Simulation summary

clean (10-10) surface of AlN, reaction Si2H6(g) → SiH3* + SiH3* (dissociative adsorption; SiH3 goes to the N atom and SiH3 to the Al atom) at two bonded surface atoms (bare Al and bare N), 1.23 nm² supercell; r2SCAN+rVV10 (remark: its k-points omit Γ, so the gap may be too wide); computed E_gap (thin slab, incl. surface states, before reaction): 3.42 eV
OH-terminated α-cristobalite SiO2(101) with 4.9 OH nm⁻² as single silanols, reaction O-H* + O-Ta(NMe2)4* → (O)2Ta(NMe2)3* + HNMe2 (later ligand exchange; following O-H* + Ta(NMe2)5 → O-Ta(NMe2)4* + HNMe2; the grafted Ta is bonded to one O of the surface), 1.63 nm² supercell; HSE06-D3(BJ)//r2SCAN+rVV10; computed E_gap (thin slab, incl. surface states, before reaction): 4.72 eV; ε_HOMO of the starting slab relative to the vacuum level: -5.68 eV; E_LUMO of the slab vs. vacuum (before the step): -0.96 eV; computed E_gap (thin slab, incl. surface states, after reaction, any gas product removed): 4.19 eV; slab HOMO energy vs. vacuum after reaction (any gas-phase product removed): -5.70 eV; slab ε_LUMO referenced to the vacuum level (after the step, any evolved gas removed): -1.51 eV
hydroxylated α-Al2O3(0001), with 15.3 bridging OH per nm², reaction O-H* + Ge(OMe)4 → O-Ge(OMe)3* + MeOH (first ligand exchange), 1.37 nm² cell; HSE06-D3(BJ)//r2SCAN+rVV10; computed E_gap (thin slab, incl. surface states, before reaction): 5.66 eV; ε_HOMO of the starting slab relative to the vacuum level: -6.32 eV; E_LUMO of the slab vs. vacuum (before the step): -0.67 eV; computed E_gap (thin slab, incl. surface states, after reaction, any gas product removed): 5.52 eV; slab HOMO energy vs. vacuum after reaction (any gas-phase product removed): -6.16 eV; slab ε_LUMO referenced to the vacuum level (after the step, any evolved gas removed): -0.64 eV
Si0.5Ge0.5(100)(2×1) with two H per dimer (one on each atom), etch step (*Ge)(*GeH)(*Si)SiH + H2O2(g) → (*GeH)(*Si)SiH(OH) + *Ge(OH) (H2O2 breaking the Si-Ge back bond), silicon atom with starting bonds of 1.49 Å to hydrogen, 2.36 Å to silicon and 2.40 and 2.45 Å to germanium, losing the 2.40 Å bond, 1.22 nm² simulation cell; HSE06-D3(BJ)//r2SCAN+rVV10 (remark: its k-points omit Γ, so the gap may be too wide; one random arrangement of the alloy); computed electronic gap of the starting thin slab model, counting surface states: 2.07 eV; position of the slab's highest filled level prior to reaction, with the vacuum level set to zero: -5.26 eV; energy of the lowest unoccupied state of the initial slab, referenced to vacuum: -3.19 eV; computed thin-slab E_gap incl. surface states after reaction and desorption of any volatile product: 2.22 eV; slab HOMO energy vs. vacuum after reaction, with any gas-phase product removed: -5.18 eV; position of the slab's lowest empty electronic level after the step and loss of any gaseous product (vacuum level set to zero): -2.96 eV
Ge(111) with a monolayer of H (one on each outermost Ge atom), etch step (*Ge)2GeF2 + HF(g) + HF(g) → (*Ge)GeF3 + *GeH + HF(g) (HF breaking the Ge-Ge back bond, with a second HF as the proton's relay; once the site has reacted with 1 HF), 1.25 nm² surface cell; HSE06-D3(BJ)//r2SCAN+rVV10 (remark: its k-points omit Γ, so the gap may be too wide); computed electronic gap of the starting thin slab model, counting surface states: 1.89 eV; position of the slab's highest filled level prior to reaction, with the vacuum level set to zero: -5.38 eV; energy of the lowest unoccupied state of the initial slab, referenced to vacuum: -3.49 eV; computed E_gap (thin slab, incl. surface states, TS): 1.53 eV; computed thin-slab E_gap incl. surface states after reaction and desorption of any volatile product: 1.85 eV; slab HOMO energy vs. vacuum after reaction, with any gas-phase product removed: -5.64 eV
(11-20) surface of 4H-SiC with H adsorbed on the remaining sites, reaction SiH2(g) + CH3* → CH2(SiH3)* (insertion in a surface bond) at a surface Si atom, an adjacent C capped with H, A_cell = 1.07 nm²; HSE06-D3(BJ)//r2SCAN+rVV10 (remark: its k-points omit Γ, so the gap may be too wide); computed E_gap (thin slab, incl. surface states, before reaction): 4.53 eV; ε_HOMO of the starting slab relative to the vacuum level: -5.89 eV; E_LUMO of the slab vs. vacuum (before the step): -1.36 eV; computed energy gap of the thin slab including surface states at the reaction's saddle point: 4.00 eV; computed E_LUMO − E_HOMO of the thin slab with the products on the surface (surface states counted): 4.53 eV
amorphous Si3N4 with 4.3 NH2 and 4.3 NH per nm², etch step (*N)2SiF2 + HF(g) + HF(g) → (*N)SiF3 + *NH + HF(g) (HF breaking the Si-N back bond, with a second HF as the proton's relay; once the site has reacted with 1 HF), at the Si that starts bonded to F at 1.59, F at 1.60, N at 1.71 and N at 1.73 Å, whose 1.71 Å bond breaks, 1.16 nm² cell; r2SCAN+rVV10 (remark: one patch of a glass that a learned potential made; one site of one small amorphous model; the surface is metastable, as it has a lower form); computed electronic gap of the starting thin slab model, counting surface states: 3.90 eV
(2×1) dimer reconstruction of silicon (100) bearing one chemisorbed hydrogen atom on each dimer atom, reaction Si-H* + Ti(NMe2)4 → Si-NMe2* + TiH(NMe2)3 (ligand's swap with surface hydrogen), 1.18 nm² supercell; HSE06-D3(BJ)//r2SCAN+rVV10 (remark: its k-points omit Γ, so the gap may be too wide); computed E_gap (thin slab, incl. surface states, before reaction): 2.12 eV; ε_HOMO of the starting slab relative to the vacuum level: -5.50 eV; E_LUMO of the slab vs. vacuum (before the step): -3.38 eV; computed E_gap (thin slab, incl. surface states, after reaction, any gas product removed): 2.05 eV; slab HOMO energy vs. vacuum after reaction (any gas-phase product removed): -5.18 eV; slab ε_LUMO referenced to the vacuum level (after the step, any evolved gas removed): -3.13 eV
bare wurtzite ZnO(10-10), reaction NH3 → NH2* + H* (dissociative adsorption), 1.34 nm² supercell; HSE06-D3(BJ)//r2SCAN+rVV10; computed E_gap (thin slab, incl. surface states, before reaction): 2.51 eV; ε_HOMO of the starting slab relative to the vacuum level: -6.72 eV; E_LUMO of the slab vs. vacuum (before the step): -4.21 eV; computed energy gap of the thin slab including surface states at the reaction's saddle point: 2.54 eV; computed E_LUMO − E_HOMO of the thin slab with the products on the surface (surface states counted): 2.34 eV
hydroxylated monoclinic ZrO2(-111), with 4.5 bridging OH per nm², reaction O-H* + Zr(NEt2)4 → O-Zr(NEt2)3* + HNEt2 (first ligand exchange), 1.33 nm² cell; HSE06-D3(BJ)//r2SCAN+rVV10; computed E_gap (thin slab, incl. surface states, before reaction): 5.54 eV; ε_HOMO of the starting slab relative to the vacuum level: -7.23 eV; E_LUMO of the slab vs. vacuum (before the step): -1.69 eV; computed energy gap of the thin slab including surface states at the reaction's saddle point: 3.69 eV; computed E_gap (thin slab, incl. surface states, after reaction, any gas product removed): 3.94 eV; slab HOMO energy vs. vacuum after reaction (any gas-phase product removed): -5.33 eV
amorphous Si2N2O with 1.7 NH2, 3.4 OH and 3.4 NH per nm², etch step (*NH)(*O)SiF2 + HF(g) + H2O(g) → (*NH)SiF3 + *OH + H2O(g) (HF breaking the Si-O back bond, with H2O as the proton's relay; once the site has reacted with 1 HF), at the Si that starts bonded to F at 1.58, F at 1.60, O at 1.62 and N at 1.68 Å, whose 1.62 Å bond breaks, 1.18 nm² cell; HSE06-D3(BJ)//r2SCAN+rVV10 (remark: one patch of a glass that a learned potential made; one site of one small amorphous model; the surface is metastable, as it has a lower form); computed electronic gap of the starting thin slab model, counting surface states: 5.13 eV; position of the slab's highest filled level prior to reaction, with the vacuum level set to zero: -6.18 eV; energy of the lowest unoccupied state of the initial slab, referenced to vacuum: -1.05 eV
clean (11-20) surface of AlN, neutral Sn atom on Al's site, 1.07 nm² supercell; HSE06-D3(BJ)//r2SCAN+rVV10 (remark: its k-points omit Γ, so the gap may be too wide; the reference has a trapped carrier, so it depends on that one's depth); computed gap of the thin slab including surface states, with Sn in the top atomic layer: 1.84 eV; highest occupied level of the slab with Sn in the top atomic layer, relative to vacuum: -5.53 eV; lowest unoccupied level of the slab with Sn in the top atomic layer, relative to vacuum: -3.69 eV; computed E_gap (slab with surface states), Sn in the second atomic layer: 1.19 eV; E_HOMO (vs. vacuum), Sn in the first subsurface atomic layer: -3.57 eV; vacuum-aligned LUMO of the slab with tin in the second atomic layer: -2.38 eV
OH-functionalized amorphous Ta2O5 at 4.7 OH/nm², etch step HCl(g) → Cl (held as an anion, near the surface but with no covalent bond to it) + H (on 1 O) (HCl splitting its H-Cl bond, starting over Ta and O), 1.27 nm² surface cell; r2SCAN+rVV10 (remark: one patch of a glass that a learned potential made; the surface is metastable, as it has a lower form); computed electronic gap of the starting thin slab model, counting surface states: 3.73 eV; computed thin-slab energy gap with the products still on the surface, taking surface states into account: 3.69 eV
otherwise H-covered diamond(111), reaction Br* + H* → HBr(g) (recombinative desorption) at two neighbouring top atoms (C-Br and C-H), 0.88 nm² supercell; r2SCAN+rVV10 (remark: its k-points omit Γ, so the gap may be too wide); computed E_gap (thin slab, incl. surface states, before reaction): 3.03 eV
hydroxylated m-HfO2(-111) with 2.3 terminal and 2.3 bridging OH per nm², reaction O-H* + ZnMe2 → O-ZnMe* + CH4 (first ligand exchange), 1.31 nm² supercell; r2SCAN+rVV10 (remark: the reference surface relaxed to a lower form); computed E_gap (thin slab, incl. surface states, before reaction): 4.80 eV; computed energy gap of the thin slab including surface states at the reaction's saddle point: 4.33 eV; computed E_gap (thin slab, incl. surface states, after reaction, any gas product removed): 4.52 eV
clean (110) surface of InP, reaction In(CH3)3(g) → In(CH3)2* + CH3* (dissociative adsorption; In(CH3)2 goes to the P atom and CH3 to the In atom) at two bonded surface atoms (bare In and bare P), 1.47 nm² supercell; r2SCAN+rVV10 (remark: its k-points omit Γ, so the gap may be too wide); computed E_gap (thin slab, incl. surface states, before reaction): 1.96 eV